{"compound": "MgZn3S4", "space_group": "R3m, rhombohedral", "method": "DFT-PBEsol", "cell volume per atom [Å³/atom]": 20}
{"compound": "WV4C5", "space_group": "P-6m2, hexagonal", "system": "at the lattice parameters of WMo4C5", "method": "AM05", "density of states N(E) averaged over approximately EF ± 0.2 eV [states/eV per atom]": 1.035, "largest local magnetic moment (spin contribution) [μB]": 0.012}